Computed values

## the gas-phase ion-pair formation e⁻ + c-C4F8O → C4F7O⁺ (SMILES F[C]1OC(F)(F)C(F)(F)C1(F)F) + F⁻ + e⁻, parent molecule: octafluorotetrahydrofuran
B2GP-PLYP-D3(BJ)//ωB97X-D3(BJ) results
remark: not checked against measurements
thermodynamic threshold (T = 0 K): 10.01 eV

## the reaction C2H2* → CHC* + H* on Si/Ti-terminated Ti5Si3(0001)
harmonic transition-state theory on r2SCAN+rVV10//rev-vdW-DF2 results
remark: the same calculation in rev-vdW-DF2 missed its lab check on barriers; run without spin, with rev-vdW-DF2's change with spin added; the program warned about an electronic state; the barrier may be too low, as DFT didn't follow the whole path
log10 of the forward rate coefficient in s⁻¹ at 200 °C: 2.6
log10 of the forward rate coefficient in s⁻¹ at 300 °C: 4.4
log10 of the forward rate coefficient in s⁻¹ at 400 °C: 5.7
log10 of the reverse rate coefficient in s⁻¹ per surface site at 300 °C, for unit coverages of the reacting species: -2.2
base-10 logarithm of the reactive sticking coefficient at 300 °C: 0.0

## benzene adsorbed on amorphous SiO2 with 4.1 F per nm², coverage 0.69 per nm², intact
r2SCAN+rVV10 results
remark: one small patch, and a learned potential made the glass; the surface is metastable, as it has a lower form
minimum non-bonding separation of adsorbate H from surface O: 2.68 Å

## amorphous InGaZnO_x (In/Ga/Zn molar ratio 4/1/1), In atom (bonded to 6 O; 3.65 Å from the defect) at an O vacancy holding one H (charge -1; as H on metal; the missing O was bonded to 2 In and 2 Ga; nearest metals Ga at 1.8 Å, Ga at 2.2 Å, In at 2.3 Å, In at 2.3 Å and Ga at 3.4 Å)
LAK on r2SCAN geometries results
remark: such values missed their lab check, which had only other elements; a learned potential made the glass; the structure isn't a minimum in HSE06; it may ionize in a larger cell; metals trap two of the electrons, and in HSE06 such forms are almost never as stable as charge +1; the sign means little, as η is near 1
¹¹⁵In nuclear quadrupole coupling constant (C_Q): 197 MHz